{"formula": "O-site Cl in amorphous In-Zn mixed oxide ([In]:[Zn] = 1:1)", "case": "E_F = E_C, relative to ½Cl₂ and ½O₂, O site with In neighbors at 2.10, 2.14, 2.17 and 2.18 Å in the pristine host", "xc": "HSE06 (relaxed in HSE06)", "remark": "a learned potential made the glass; not checked against measurements; one site in one model; includes a lasting rearrangement of the glass", "formation energy (charge -1) [eV]": 4.26}
{"formula": "the reaction H2O* + Cl* → HCl* + OH* on Al-terminated RuAl(100)", "xc": "RPBE//rev-vdW-DF2", "remark": "a lower minimum lies just before the saddle", "activation barrier from the separately adsorbed reactants [eV]": 0.97}
{"formula": "cassiterite (stannic oxide)", "case": "substitutional Y impurity at the Sn site, BTE-RTA, T = 300 K, q = -1, n_def = 1e20 cm⁻³, carrier-phonon scattering not included", "xc": "HSE06 (partly with r²SCAN force constants) + T-matrix and Boltzmann transport", "remark": "the same calculation in r2SCAN missed its lab check on dopants that give free carriers; the defect's scattering is probably a little low", "phonon frequency (below which 50% of the heat is carried) [THz]": 2.9, "phonon mean free path (below which 50% of the heat is carried) [nm]": 82}
{"formula": "bixbyite In2O3", "sg": "Ia-3", "case": "Ca on In's site next to a vacancy of In, in the lowest form on its migration path", "xc": "hybrid DFT (HSE06)", "remark": "the pair may not be bound; a rival form or path lies close; not checked against measurements", "relaxation volume (charge -4, Fermi level at the valence band top) [Å³]": 17.9, "relaxation volume (charge -4, Fermi level at the conduction band bottom) [Å³]": -5.8}
{"formula": "second transition state in the aqueous cleavage of the Si-O bond of Si(CH3)(OH)2-OSi(OH)3 (a cluster model of a low-k organosilicate) by H3PO4", "case": "3 further explicit waters, etchant at 1 mol/L, associative path; at this point: Si-O breaks and H transfer", "xc": "ωB97M-V/SMD//B3LYP-D4", "Si-O Wiberg bond order (bond to the leaving group)": 0.42, "intrinsic atomic orbital charge on the central Si [e]": 1.77, "intrinsic atomic orbital charge on the leaving O [e]": -0.95}
{"formula": "O₂_ad → 2 O_ad on Ru(0001) with a preadsorbed O layer of 11.8 atoms nm⁻²", "case": "lateral cell area: 1.02 nm²", "xc": "r²SCAN+rVV10//rev-vdW-DF2", "remark": "the same calculation in rev-vdW-DF2 missed its lab check on clean surfaces' barriers", "activation barrier from the adsorbed reactant [eV]": 0.25, "reverse activation barrier from the separately adsorbed products [eV]": 3.09}
{"formula": "reaction of the F⁻ anion with Si(CH₃)(OH)₂–NHSiH₃ (model compound for SiCN) that cleaves the Si–N linkage in water", "case": "3 additional explicit water molecules, 1 M etchant, associative mechanism", "xc": "B3LYP-D4/C-PCM", "remark": "this method missed its lab check; ωB97M-V's Si-N barriers are far below those from measured etch rates", "Gibbs energy rise at 25 °C (between the two points that set ωB97M-V's barrier) [kJ/mol]": 91.5}
{"formula": "strontium–lutetium neutral-atom pair in isolation", "case": "lowest-energy electronic state found", "xc": "scalar-relativistic r²SCAN", "highest occupied orbital energy (1.4 Å apart) [eV]": -3.09, "highest occupied orbital energy (1.5 Å apart) [eV]": -3.02, "highest occupied orbital energy (1.6 Å apart) [eV]": -2.84, "highest occupied orbital energy (1.8 Å apart) [eV]": -2.32, "highest occupied orbital energy (2 Å apart) [eV]": -2.11, "highest occupied orbital energy (2.2 Å apart) [eV]": -2.56}
{"formula": "the aqueous conversion of [Hf(C2H5NO2)(OH)2(H2O)3]²⁺ (pentagonal bipyramidal, singlet, ligand bound by 2 carboxyl O, protonated at amine N) to [Hf(C2H5NO2)(OH)2(H2O)4]²⁺ (capped octahedral, singlet, ligand bound by 1 carboxyl O, protonated at amine N)", "case": "balanced by liquid water; ligand, in any protonation state: glycinate", "xc": "ωB97M-V/SMD//B3LYP-D4 with 12 explicit outer waters and a learned potential's vibrations", "remark": "not checked against measurements; unsure by about 10 kJ/mol", "standard Gibbs energy change at 25 °C [kJ/mol]": 16.0}
{"formula": "reaction Ti(CH3)(Cp)* → Ti(CH3)* + (Cp)* on N/Ti-terminated TiN(100)", "xc": "optB88-vdW//rev-vdW-DF2", "remark": "the same calculation in rev-vdW-DF2 missed its lab check; only an estimate, as no saddle converged", "activation barrier from the adsorbed reactant [eV]": 2.43}
{"formula": "the reaction Al(CH3)* → Al* + CH3* on Rh(111)", "xc": "harmonic transition-state theory on rev-vdW-DF2", "remark": "this method missed its lab check on barriers", "log10 of the forward rate constant in s⁻¹ (200 °C)": 1.8, "log10 of the forward rate constant in s⁻¹ (300 °C)": 3.5, "log10 of the forward rate constant in s⁻¹ (400 °C)": 4.7, "log10 of the backward rate constant in s⁻¹ (300 °C, per site at unit coverages)": 9.2}
{"formula": "Cl-covered Si(110)", "case": "reaction AsH3(g) + Cl* → AsH2* + HCl(g) (exchange with a surface group; the two bonds swap partners) at a surface Si atom, 1.25 nm² cell", "xc": "r²SCAN+rVV10", "remark": "includes the strain of a crowded layer", "As-Si distance at the transition state (a bond that the reaction forms) [Å]": 2.49, "H-Cl distance at the transition state (a bond that the reaction forms) [Å]": 1.35, "As-H distance at the transition state (a bond that the reaction breaks) [Å]": 2.00, "Si-Cl distance at the transition state (a bond that the reaction breaks) [Å]": 2.92}
{"formula": "amorphous InGaZnO4", "case": "In atom (bonded to 5 O; 2.52 Å from the defect) at interstitial H (charge +1; as a hydroxyl; nearest metals In at 2.5 Å, Ga at 2.6 Å, Ga at 2.7 Å, Zn at 2.7 Å and In at 3.0 Å)", "xc": "LAK on r²SCAN geometries", "remark": "such values missed their lab check, which had only other elements; a learned potential made the glass", "quadrupole coupling C_Q of ¹¹⁵In [MHz]": 212}
{"formula": "Hg₂Sr₃", "sg": "P4/mbm, tetragonal", "xc": "DFT (r2SCAN)", "remark": "a lower, magnetic state may exist", "lattice constant a [Å]": 8.904, "lattice constant c [Å]": 4.590, "measured": "a = 8.883, c = 4.553 Å (U3Si2 type)"}
{"formula": "reactant complex of the gas-phase oxidative addition Rh(acac)(CO) + H2O → RhH(acac)(OH)(CO)", "case": "singlet; acac: acetylacetonate", "xc": "PBE0-D3(BJ)//ωB97X-D3(BJ)", "remark": "not checked against measurements", "enthalpy at 298 K relative to the separated reactants [kJ/mol]": -97.5}
{"formula": "aluminum nitride (AlN)", "case": "substitutional Ge impurity at the Al site, charge +1, atom: N with 1 Ge at 1.87 Å and 3 Al at 1.92 to 1.94 Å, 1.9 Å from the defect", "xc": "PBEsol ΔSCF on r²SCAN geometries", "remark": "such values missed their lab check", "core-level N 1s binding-energy shift (relative to the perfect crystal) [eV]": 1.19}